First-principles data

amorphous In-Ga-Zn-O (In:Ga:Zn = 2:1:2), In atom (bonded to 6 O; 3.78 Å from the defect) at an O vacancy holding one H (charge +1; as H on metal; the missing O was bonded to 1 In, 1 Ga and 1 Zn; nearest metals Ga at 1.6 Å, Zn at 2.0 Å, In at 2.4 Å, Zn at 3.5 Å and Zn at 3.7 Å) by r2SCAN meta-GGA (remark: not checked against measurements; a learned potential made the glass; without the cell's charged background, about 0.2 eV higher per unit of positive charge; with the core hole its sign may differ) → initial-state In 1s core-level shift (CLS) from the mean In binding energy in the defect-free film -0.15 eV, In 1s binding energy shift in the initial-state approximation, relative to the same atom without the defect -0.07 eV
HfI$_{4}$ adsorbate on a clean TiN(100) substrate, molecularly adsorbed at 0.86 per nm² by rev-vdW-DF2 → shortest Hf(adsorbate)-N(surface) bond length 2.06 angstrom
isolated system of one neutral chromium atom and one neutral cobalt atom, pair potential normalized to the Coulomb repulsion of the bare nuclei, lowest electronic state obtained by scalar-relativistic r2SCAN (remark: not checked against measurements) → screening function χ at an internuclear separation of 0.5 Å 0.0585, screening function χ at an internuclear separation of 0.6 Å 0.0355, screening function χ at an internuclear separation of 0.7 Å 0.0223
3C-SiC:Ga (F-43m, [Ga] = 1.8×10²¹ cm⁻³, 3.7% of Si sites), neutral dopants in a periodic supercell, undoped r2SCAN lattice parameters, without SOC by TASK on r2SCAN geometries (remark: the same calculation in HSE06 missed its lab check) → hole optical effective mass 0.734 m_e, bare plasma energy 1.83 eV
a-InGaZnO$_{4}$ at a low density of 5.24 g/cm³, Zn atom (bonded to 5 O; to 4 O without the defect; 3.97 Å from the defect) at an O vacancy holding one H (charge -1; as H on metal; the missing O was bonded to 1 In, 2 Ga and 1 Zn; nearest metals Zn at 1.6 Å, In at 2.0 Å, Ga at 2.3 Å, In at 3.2 Å and Ga at 3.4 Å) by HSE06 on r2SCAN geometries (remark: such values missed their lab check; a learned potential made the glass; it may ionize in a larger cell; metals trap two of the electrons, and in HSE06 such forms are almost never as stable as charge +1) → electric quadrupole interaction constant C_Q(⁶⁷Zn) 15.2 MHz
single magnesium solute atom on a substitutional site 4.6 Å below the (100) surface of tungsten by RPBE on rescaled rev-vdW-DF2 geometries (remark: the same calculation in rev-vdW-DF2 missed its lab check on pure metals) → energy to replace one tungsten atom with magnesium using the elemental solids as reservoirs 1.66 eV
amorphous Ta$_{2}$O$_{5}$ with 4.7 OH per square nanometre, following O-H* + MoO$_{2}$Cl$_{2}$ → O-MoO$_{2}$Cl* + HCl, reaction MoO2Cl* + H2 → MoHOCl(OH)*, A = 1.27 nm², P = 10 Pa by transition-state theory on ωB97M-V//r2SCAN+rVV10 (remark: not checked against measurements; one patch of a glass that a learned potential made; the adsorbed and transition states count from slightly different forms of the surface; the precursor's own reaction is doubtful; the product can fall back, so it assumes a further step that takes 1 s; the reference surface relaxed to a lower form; the slab has a lower form; with estimated vibrations) → log10 of the site-normalized net reaction rate in s⁻¹ at 150 °C, with competing channels neglected -16.9, log10 of the site-normalized net reaction rate in s⁻¹ at 250 °C, with competing channels neglected -13.7, log10 of the site-normalized net reaction rate in s⁻¹ at 350 °C, with competing channels neglected -13.3, log10 of the site-normalized net reaction rate in s⁻¹ at 450 °C, with competing channels neglected -13.1
dissociation of adsorbed CHCC into adsorbed CH and C2 on the Si-terminated (112) surface of tetragonal MoSi$_{2}$ by rev-vdW-DF2 (remark: the surface itself rearranges; a much lower path may exist) → d$_{TS}$(C–C) of the breaking bond 2.09 angstrom, ν‡ (magnitude of the imaginary frequency, fixed slab) 392 cm^-1, q$_{Bader}$(ads) at the TS -3.41 e, ΔE$_{ZPE}$‡ for the forward reaction -0.08 eV
H interstitial in amorphous In-Ga-Zn-O (In:Ga:Zn = 1:1:4), sample #3, 156 atoms by HSE06 + transition-state theory with r2SCAN prefactors (remark: a learned potential made the glass; the activation energy is too high, to judge by measurements) → effective activation energy of defect diffusion, charge state +1, 100 to 400 °C 1.05 eV, common logarithm of the pre-exponential diffusion constant D₀ in cm² s⁻¹, charge state +1, 100 to 400 °C -2.0
N1 Zr1 in Fm$\bar{3}$m, point defect Cl$_{i}$, most stable site, Cl takes a site of N and pushes that atom out, Cl next to 4 N and 6 Zr, host N displaced off the lattice sites by r2SCAN meta-GGA → QTAIM atomic charge q(Cl) -0.92 e, Bader atomic volume of chlorine 15.8 Å3
amorphous In-Ga-Zn-O (In:Ga:Zn = 1:1:2), O atom (neighbours Ga at 1.91 Å (which has 4 O), Zn at 1.93 Å (3 O), Zn at 2.17 Å (4 O), In at 2.58 Å (6 O); 2.42 Å from the defect) at interstitial H (charge 0; as H on metal; nearest metals Zn at 1.8 Å, Zn at 1.8 Å, Ga at 2.5 Å, Zn at 2.9 Å and Zn at 3.0 Å) by HSE06 on r2SCAN geometries (remark: a learned potential made the glass; the structure isn't a minimum in HSE06; this form is never the stable one in HSE06) → spin-up minus spin-down s-electron count in the atomic PAW sphere 0.005 electrons, p-orbital spin population in the atom's PAW sphere 0.104 electrons
Si$_{2}$H$_{6}$ adsorption on Ge(100)-2×1 with a single Cl on each atom of every dimer, coverage 0.78 per nm², reacted: split into SiH3Cl (with Cl from the surface, unbound) and SiH3 (on Ge), 1 Si-Si bond opened by RPBE-D3//r2SCAN+rVV10 (remark: not checked against measurements; other products may be lower) → adsorption energy of the reacted state relative to the gas-phase molecule (negative if exothermic) -0.88 eV
a free-standing (101) film of 2 cation layers cut from rutile (P42/mnm) TiO2, bare by one-shot HSE06 on r2SCAN+rVV10 orbitals and geometries (remark: not checked against measurements; these methods wrongly put other TiO2 phases below rutile) → relative energy E$_{rel}$ (bulk P42/mnm rutile = 0) 747.0 meV per cation
vacuum-separated HfO$_{2}$ (011) slab containing 8 cation planes and constructed from the non-centrosymmetric orthorhombic structure (space group Pca2_1), polar axis along c, 3 H$_{2}$O adsorbed on each surface per 37 Å² cell by one-shot HSE06 on r2SCAN+rVV10 orbitals and geometries (remark: not checked against measurements; sensitive to the arrangement of H; the k-mesh can miss a band edge) → ionization energy (IE) of the surface toward which the polarization points 5.24 eV, ionisation energy at the polarisation's negative face 7.74 eV, electron affinity of the positive polar surface 0.85 eV, electron affinity χ of the negatively poled surface 3.36 eV, calculated VBM–CBM gap (counting any surface states) 4.39 eV
process TeOBr(g) + e⁻ → TeBr(g) + O⁺(g) + 2e⁻ by PBE0-D3(BJ)//ωB97X-D3(BJ) (remark: not checked against measurements) → thermochemical threshold at 0 K 17.32 eV
wurtzite-type AlN with scandium substituted on 33.3% of the cation sites, Al$_{32}$Sc$_{16}$N$_{48}$ SQS (one configuration), (0001) film strained biaxially by +2%, homogeneous +P to -P or reverse switching through the layered hexagonal structure by DFT-LDA (remark: the same calculation in r2SCAN+rVV10 missed its lab check; real films switch at far lower fields) → E$_{c}$ (intrinsic, max. path slope, forward) 9.4 MV/cm, backward intrinsic coercive field (maximum-slope estimate from the switching path) 9.2 MV/cm
OSG (SiCOH) with one methyl group per three Si atoms (modeled as Si$_{30}$C$_{10}$O$_{55}$H$_{30}$), one NO molecule, at one cell's bottleneck, in a ring of 12 Si and 12 O atoms, centred 1.24 Å from the nearest atom of the undisturbed glass, closest contact O to H 2.21 Å, at the transition state by r2SCAN+rVV10 (remark: the glass is a bond-switching model; the search can miss sites where the gas takes an electron or reacts; the top is approximate, as no saddle converged) → harmonic vibrational frequency of the guest's highest mode with the glass atoms frozen 1960 cm^-1, 2nd highest harmonic vibrational wavenumber of the guest in the rigid glass 200 cm^-1, 3rd highest harmonic normal-mode frequency of the gas species with the glass network fixed 160 cm^-1, 4th highest harmonic vibrational wavenumber of the guest in the rigid glass 150 cm^-1, 5th highest harmonic vibrational wavenumber of the guest in the rigid glass 120 cm^-1
gaseous ReBr4⁺, triplet, cation of: rhenium tetrabromide by ωB97X-D3(BJ) → q$_{Hirshfeld}$(Re) 0.43 e, Hirshfeld atomic charge of each Br 0.14 e, Hirshfeld spin population on the Re atom 1.32, Hirshfeld spin density on each bromine atom 0.17
zinc- and tantalum-codoped wurtzite GaN, with 8.33% and 4.17% of cation sites occupied, respectively, relaxed lattice parameters and positions (zero stress), one Ga$_{42}$Zn$_{4}$Ta$_{2}$N$_{48}$ SQS, no configurational averaging by r2SCAN+rVV10 → mass density 6.369 g/cm³, ω$_{eff}$,⊥ of the polar phonons (⊥ c) 539 cm^-1, effective polar phonon frequency parallel to c 516 cm^-1
AlN(0001) with three NH$_{2}$ and one NH$_{3}$ per four surface Al atoms (one adsorbate on each), band of the N-H stretch of hydrogen-bonded NH2 bonded to Al (3 modes per cell), 1.0 nm² supercell by rev-vdW-DF2 (remark: the slab has an unscreened polarization field) → intensity-weighted centroid of the harmonic frequencies 3277 cm^-1
the gas-phase reaction Si(OCH3)3(CH2CH2CH3) + Si(NH2)4 → Si(NH2)(OCH3)2(CH2CH2CH3) + Si(NH2)3(OCH3), second reactant: a molecular model of an amino group; surface modeled: silicon nitride by ωB97X-D3(BJ) → entropy change of the reaction at 298 K and 1 bar 37.8 J/(mol K), zero-point vibrational energy contribution to the heat of reaction -4.4 kJ mol⁻¹
electron-impact ion-pair formation from gas-phase ReS$_{2}$ giving ReS⁺ and S⁻ by PBE0-D3(BJ)//ωB97X-D3(BJ) (remark: not checked against measurements) → thermochemical threshold at 0 K 10.98 eV
Ni3 Si1 in Pm$\bar{3}$m, carbon trapped by the nickel vacancy, C coordinated by 5 Ni, vacancy formation energy included, referenced to diamond and elemental Ni by r2SCAN+rVV10 on rescaled r2SCAN geometries (remark: not checked against measurements) → dissolution energy neglecting zero-point vibrations 2.70 eV
Sc-doped wurtzite GaN with Sc on 41.7% of cation sites, filling adjacent (0001) planes one after another, Ga$_{28}$Sc$_{20}$N$_{48}$ cell relaxed to zero stress, spatially uniform P reversal passing through the layered hexagonal configuration by r2SCAN+rVV10 (remark: this method missed its lab check; real films switch at far lower fields) → E$_{c}$ (intrinsic, max. path slope, forward) 21.0 MV/cm, backward intrinsic coercive field (maximum-slope estimate from the switching path) 18.1 MV/cm
a-Si$_{2}$N$_{2}$O with mixed termination (1.7 NH$_{2}$ + 3.4 OH + 3.4 NH per nm²), reaction PH2(tBu) → C4H10P* + H* (by P-H scission, with the H going to the surface's N or O, opening one of the surface's Si-N bonds; PH2(tBu) = (tert-butyl)phosphine), 1.18 nm² surface unit cell by ωB97M-V//r2SCAN+rVV10 (remark: not checked against measurements; its edge-sharing tetrahedra may be unusually reactive; one patch of a glass that a learned potential made; the slab has a lower form) → adsorbed-product state energy with respect to the isolated reactants (with annealing of the surface) -0.47 eV
bare (0001) face of ruthenium, reaction C4H10O3P* + H2O → BuPO3H2 + OH* at a full inhibitor layer of butylphosphonic acid (bound by BuPO3H2 → PC4H10O3* + ½ H2; 5.7 per nm²), 1.57 nm² surface unit cell by RPBE//r2SCAN+rVV10 (remark: r2SCAN+rVV10 missed its lab check on layers' densities and losses; other bonds change too) → ΔE, separated reactants → adsorbed products 1.71 eV, reaction energy from the separated reactants to the separated products -1.40 eV, E$_{des}$ of the gaseous product -3.11 eV
amorphous In-Ga-Zn oxide (In:Ga:Zn = 2:1:3), In atom (neighbours O at 2.11, 2.15, 2.16 and 2.22 Å; nearest metal In at 3.02 Å; 3.68 Å from the defect) with the most spin in its sphere at an O vacancy holding one H (charge 0; as H on metal; the missing O was bonded to 3 In and 1 Zn; nearest metals In at 2.0 Å, In at 2.1 Å, Zn at 2.4 Å, Zn at 3.2 Å and Zn at 3.2 Å) by LAK on r2SCAN geometries (remark: not checked against measurements; a learned potential made the glass; it may ionize in a larger cell; the isotropic part lacks core polarization; this form is never the stable one in HSE06) → isotropic hyperfine interaction with the indium-115 nucleus 2888 MHz, principal ¹¹⁵In hyperfine coupling constant of least magnitude 2828 MHz, principal value of A(¹¹⁵In) with the second-largest magnitude 2830 MHz, strongest principal hyperfine coupling to the indium-115 nucleus 3004 MHz
amorphous Si$_{3}$N$_{4}$ surface with 4.3 NH$_{2}$ nm⁻² and 4.3 NH nm⁻², reaction [C5H7O2]* + HfCpCl3 → Cl* + [C5H7O2]Hf(C5H5)Cl2 (HfCpCl3 = trichloro(cyclopentadienyl)hafnium) at a full inhibitor layer of acetylacetone (enol) (bound by Hacac + NH2* → C5H7O2* + NH3; 3.4 per nm²), less one molecule per cell,, A = 1.16 nm², P = 10 Pa by transition-state theory on r2SCAN+rVV10 (remark: not checked against measurements; its edge-sharing tetrahedra may be unusually reactive; one patch of a glass that a learned potential made; the slab has a lower form; with estimated vibrations) → log10 of the site-normalized net reaction rate in s⁻¹ at 150 °C, with competing channels neglected -19.8, log10 of the site-normalized net reaction rate in s⁻¹ at 250 °C, with competing channels neglected -16.8, log10 of the site-normalized net reaction rate in s⁻¹ at 350 °C, with competing channels neglected -14.7
S substituting for Si at the coincidence interface of tetragonal MoSi2(110) with β-Si3N4(0001), ground-state solute site, one solute per 0.53 nm² of interface, lattice-matched at 3:1 surface cells with a 29.9° twist, Si$_{3}$N$_{4}$ strained by 3.1% and 2.8% by r2SCAN meta-GGA (remark: an idealized interface, with no sites tried inside the Si3N4) → shortest S-Mo distance from the solute 2.48 angstrom, shortest S-Si distance from the solute 2.63 angstrom, shortest S-N distance from the solute 3.16 angstrom, Bader charge on the S solute atom -0.85 e, site volume of the S solute from Voronoi tessellation 16.3 Å3
isolated system of one neutral aluminum atom and one neutral manganese atom, lowest-energy state found, with respect to the isolated atoms by scalar-relativistic LDA (remark: not checked against measurements) → pair interaction energy at an interatomic distance of 1.6 Å 2.852 eV, pair interaction energy at an interatomic distance of 1.8 Å 0.092 eV, pair interaction energy at an interatomic distance of 2 Å -1.043 eV, pair interaction energy at an interatomic distance of 2.2 Å -1.403 eV
Hf1 Pt1 Si1 in Pnma, crystal structure from r2SCAN, cell edges b, a, c in order of increasing length by PBEsol + Boltzmann transport with a constant mean free path (remark: the same calculation in r2SCAN missed its lab check; the mean Hall coefficient's sign depends on the scattering that is assumed) → ordinary low-field Hall coefficient R$_{H}$ for B ∥ a at 295 K (negative for electrons) -85.7 ×10⁻¹⁰ m³/C, ordinary Hall coefficient R$_{0}$ at 295 K in a weak field parallel to b (negative for electron-like carriers) 85.9 ×10⁻¹⁰ m³/C, R$_{H}$ (ordinary, B → 0, B ∥ c, T = 295 K, negative if electron-like) 77.1 ×10⁻¹⁰ m³/C, directionally averaged low-field Hall coefficient R$_{0}$ at T = 295 K 25.7 ×10⁻¹⁰ m³/C
a-SiO$_{2}$ with 4.1 surface OH sites per nm², etch step (*O)3SiF + CH3F(g) → (*O)2SiF2 + *OCH3 (CH3F breaking the Si-O back bond), Si site, starting coordination 1 F (1.58 Å) + 3 O (1.60, 1.61, 1.63 Å), rupture of the 1.63 Å bond, lateral cell area 1.45 nm² by transition-state theory on rev-vdW-DF2//r2SCAN+rVV10 (remark: r2SCAN+rVV10 missed its lab check on barriers; one patch of a glass that a learned potential made; one site of one small amorphous model; the reference surface relaxed to a lower form; the surface is metastable, as it has a lower form) → log10 of the elementary-step rate per free surface site in s⁻¹ from the gas at p = 1 Torr and T = 25 °C -31.7, log10 of the elementary-step rate per free surface site in s⁻¹ from the gas at p = 1 Torr and T = 250 °C -17.2, log10 of the elementary-step rate per free surface site in s⁻¹ from the gas at p = 1 Torr and T = 600 °C -9.1, log₁₀[k(25 °C)/s⁻¹] for reaction from the adsorbed complex -27.4, log₁₀[k(250 °C)/s⁻¹] for reaction from the adsorbed complex -10.7, log₁₀[k(600 °C)/s⁻¹] for reaction from the adsorbed complex -1.7